DFT results

We ran PBEsol on VNbO4 (I-4m2) and found that its electronic density of states near the Fermi level (within about 0.2 eV) is 0.575 states/eV per atom, its spin polarization near the Fermi level is 89.72 % and its highest spin magnetic moment among all atomic sites is 1.647 Bohr magnetons.

In the lab, Ba2Sb (I4/mmm) shows a density of 5.23 g/cm³ (La2Sb type, X-ray diffraction) and a = 5.22, c = 18.46 Å (La2Sb type, X-ray diffraction). We ran PBEsol on Ba2Sb (I4/mmm) and found that its crystallographic density Dx is 5.268 g/cc, its mean distance to the closest neighbouring atom is 3.531 Å, its unit-cell parameter a is 5.153 Å, its cell length c is 18.82 Å and its average distance from the Ba site to the atoms in its nearest-neighbour shell is 3.886 Å.

When ordered K0.5Li0.5TaO3 (R3) is calculated with PBE, the mh* (harmonic average over directions) is 1.616 m0.

When ZrTaSi2 (Pmmm) is calculated with LAK, the calculated E_gap is 0.00 eV.